Computed values

compound & space group & case & functional & remark & result \\
\hline
MgV₄AlC₂ (magnesium vanadium aluminum carbide) & P6̄m2, #187 & neutral C-site vacancy, 32-atom cell, from the pure elements & SevenNet-0 (machine-learned potential) & - & formation energy 1.86 eV \\
Ni₇Zn₃ intermetallic & C2/m, #12 & (010)-oriented surface, 5.4 Å film & HISS & doubtful: the cells may be in different spin or electronic states, so their differences needn't come from the stated change & density of states within about 0.2 eV of the Fermi level 0.213 states/eV per atom; spin polarisation near the Fermi level -5.92 %; largest spin moment on one atom 1.001 μB \\
Tl₂ZrBr₆ (thallium zirconium bromide) & - & (001) thin film, about 12 Å thick (on the ordered crystal's own axes), with I for the outermost Br & HSE & - & calculated band gap 3.30 eV \\
Ir₄Co intermetallic & R3̄m, #166 & (0001)-oriented surface, 10.8 Å film & r²SCAN & - & work function 5.53 eV \\
NiPt3Ge2 & Pmc21 & - & PBEsol+DMFT & - & largest lasting moment of a d shell in the paramagnet 0.083 μB; largest instantaneous moment of a d shell 0.986 μB; mass enhancement of the quasiparticles 1.224 \\
Hf₂PtS₆ (hafnium platinum sulfide) & C2/m, #12 & - & rev-vdW-DF2 & - & calculated band gap 1.03 eV \\
AuHf intermetallic & P4/nmm, #129 & - & r²SCAN & - & density of states within about 0.2 eV of the Fermi level 0.459 states/eV per atom; mean Fermi velocity 5.283 10⁵ m/s \\
MgYPd & P-62m & (10-10) surface, 19.2 Å film & r²SCAN & - & density of states within about 0.2 eV of the Fermi level 0.790 states/eV per atom \\
TaNbW₂ intermetallic & P4/mmm, #123 & (110)-oriented surface, 4.5 Å film & HSEsol+SOC & doubtful & density of states within about 0.2 eV of the Fermi level 0.961 states/eV per atom \\
Pt₄Ni intermetallic & I4/m, #87 & (110)-oriented surface, 8.6 Å film & PET-OMat-S (machine-learned potential) & - & surface energy 2.31 J/m² \\
Rb₄PbBr₆ (rubidium lead bromide) & R3̄c, #167 & Se-for-Br substitution, 8.33% Se & GGA-PBEsol & - & net spin moment of the cell 1 μB; largest spin moment on one atom 0.366 μB \\
Pb₆S₅Se & Pmmm, #47 & Sb-for-S substitution (site 3 of 3), 1 in 10 & AM05 & doubtful & net spin moment of the cell 0.007 μB; largest spin moment on one atom 0.000 μB \\
In₂S (indium sulfide) & P31m, #157 & (101̄0)-oriented surface, 17.1 Å film & r²SCAN & - & mean distance to the nearest neighbour 2.663 Å; distance between the film's outermost nuclei 15.58 Å; shortest distance between two atoms 2.549 Å \\
Hf3ZrC4 & Pm-3m & neutral Hf vacancy, 32-atom cell & GGA-PBEsol & doubtful: the cell's symmetry or starting geometry may have kept it from a lower structure & density of states within about 0.4 eV of the Fermi level 0.254 states/eV per atom \\
ScPd₆Ga₂ intermetallic & C2/m, #12 & (010)-oriented surface, 9.0 Å film & r2SCAN+SOC & - & density of states within about 0.2 eV of the Fermi level 0.465 states/eV per atom \\
monoclinic WO₃ & P2₁/c, #14 & Sc-for-W substitution (site 1 of 2), 1 in 8 & r²SCAN & doubtful: it includes the strain energy of another functional's geometry & substitution energy 3.74 eV \\
wollastonite-type CaGeO₃ & - & Si-for-Ge substitution (site 2 of 3), 1 in 6 & GGA-PBEsol & - & calculated widest gap near the Fermi level 3.607 eV; calculated gap between filled and empty levels 3.607 eV \\
C15 TiCr₂ & - & - & DFT-LDA & - & density of states within about 0.4 eV of the Fermi level 0.655 states/eV per atom \\
SrTa₂O₆ (strontium tantalum oxide) & - & (010) thin film, about 8 Å thick (on the ordered crystal's own axes), with Sb for the outermost Ta & GGA-PBEsol & - & mean distance to the nearest neighbour 1.954 Å; height between the outermost atoms 6.344 Å; distance from a replaced site to the nearest atom of the rest of the film 1.846 Å \\
Sc₅Si₂Sb & Fmmm, #69 & Zr-for-Sc substitution (4-fold site), 1 in 20 & HSE & - & substitution energy -0.04 eV \\
ScBi2SbTe6 & Pm & As substituting for Te (site 1 of 6), 1 in 24 & MACE-MPA-0+D3(BJ) (machine-learned potential) & - & substitution energy 0.72 eV \\
V4InAlC2 & P-6m2 & neutral C vacancy, 32-atom cell, from the pure elements & HSE & doubtful: it includes the strain energy of another functional's geometry & formation energy 2.82 eV \\
Mn5Co & P-62m & - & PBEsol+DMFT & - & largest lasting moment of a d shell in the paramagnet 0.389 μB; largest instantaneous moment of a d shell 2.063 μB; mass enhancement of the quasiparticles 1.505 \\
Ti2Co3IrPt2 & C2/m & - & MACE-MPA-0 (machine-learned potential) & - & volume 13.6 Å³ per atom \\